DFT results

crystal	space group	case	theory	remark	result	expt.
Hf$_4$C$_3$	#166	(10$\bar{1}$1) surface, 11.3 Å film	N12	-	work function 4.0 eV	-
K2Sc2TeSeS2	Cm, No. 8	-	r²SCAN	-	hole mass (harmonic mean over directions) 0.398 m_e; shear modulus (Hill average) 26.98 GPa; Young's modulus (Hill average) 66.82 GPa; energy of mixing from KScTeS and KScSeS in the C2/m structure 4.991 meV/atom; Poisson's ratio (Hill average) 0.238; longitudinal speed of sound in a polycrystal 4.739 km/s	-
SrAu$_2$SnS$_4$	#23	(100) surface, 9.7 Å film	r²SCAN	-	surface energy 0.5 J/m2	-
Ba2Pt	R-3m	(11-20) surface, 9.0 Å film	TM	-	computed band gap 0.0 eV	-
ordered Mg$_{0.25}$Zn$_{0.75}$Rh	#166	(11$\bar{2}$0) surface, 10.6 Å film	r2SCAN+rVV10	-	surface energy 2.1 J/m2	-
hexagonal UPt$_3$	-	(0001) surface, 5.0 Å film	PBEsol	-	surface energy 1.6 J/m2	-
ScTi$_2$Ga$_4$	#139	(101) surface, 12.5 Å film	r²SCAN	-	surface energy 1.5 J/m2	-
ordered Ag$_4$Al$_{0.5}$Ga$_{2.5}$	#6	-	PBEsol	-	density of states within about 0.4 eV of the Fermi level 0.289 states/eV per atom; energy of mixing from Ag4Al3 and Ag4Ga3 in the R3m structure 1.028 meV/atom	-
Ga$_2$Al$_3$P$_4$As	#44	point defect $\mathrm{V_{Al}}^{×}$ (site 1 of 3), 30-atom cell, from the pure elements	MS-B86bl	doubtful: it includes the strain energy of another functional's geometry	formation energy 4.8 eV	-
monoclinic K2RuF2Cl4	C2/m	neutral ruthenium self-interstitial (Ru_i), 36-atom simulation cell, with respect to the elemental phases	MACE-MPA-0+D3(BJ) (machine-learned potential)	-	formation energy 2.4 eV	-
BaGaTaO5	C2/c	(110) surface, 10.7 Å film	PBEsol	-	ionization energy 5.5 eV	-
CoNiW2P4	P-3m1	(10-10) surface, 8.6 Å film	HSE06	-	computed band gap 0.0 eV	-
MgCo$_3$Al$_2$	-	(110) film, about 8 Å thick	PBEsol+DMFT	-	largest lasting moment of a d shell in the paramagnet 0.677 μB; largest instantaneous moment of a d shell 1.414 μB; mass enhancement of the quasiparticles 1.954	-
LuCuO$_3$	#62	(100) surface, 6.1 Å film	r2SCAN+D3(BJ)-ATM	-	electron affinity 5.8 eV	-
YbPtGe	Pnma	(001) surface, 3.7 Å film	r²SCAN	-	surface energy 1.2 J/m2	-
HfPt$_4$S$_2$Se$_8$	#164	point defect $\mathrm{Li_{i}}^{×}$, 45-atom cell, from the pure elements	PET-OMat-S+D3(BJ) (machine-learned potential)	-	formation energy -1.7 eV	-
PtNiC6N6	Fm-3m	neutral C-on-N antisite, 28-atom cell	PBEsol	-	net spin moment of the cell 3 μB; largest spin moment on one atom 1.550 μB	-
TiAl3-type VPt$_3$	-	point defect $\mathrm{Fe_{Pt}}$ (site 2 of 2), 1 in 24	r²SCAN	-	substitution energy 0.5 eV	-
K$_2$CdSbH	#11	(010) surface, 9.6 Å film	rMS-RPBEl	-	ionization energy 3.2 eV	-
TaCu$_3$	#123	point defect $\mathrm{V_{Cu}}^{×}$ (13-fold site), 32-atom cell	AM05	-	density of states within about 0.4 eV of the Fermi level 0.616 states/eV per atom	-
trirutile-type nickel tantalate	-	(100) surface, 7.1 Å film	PBEsol	-	computed band gap 0.4 eV	-
SrWGaO$_5$	#15	substitutional vanadium on the tungsten site, 1 in 4	r2SCAN+D3(BJ)	-	density of states within about 0.4 eV of the Fermi level 0.138 states/eV per atom; spin polarisation near the Fermi level -30.64 %; net spin moment of the cell 1.006 μB; largest spin moment on one atom 1.488 μB	-
CaPtAs	Pmc21	(110) surface, 11.7 Å film	HSE06	-	computed band gap 0.6 eV	bulk CaPtAs (I41md): band gap = 0 eV (a metal, no gap)
YNi$_4$Ga$_2$Al	#166	(11$\bar{2}$0) surface, 6.0 Å film	HISS	doubtful: it includes the strain energy of another functional's geometry	surface energy 1.7 J/m2	-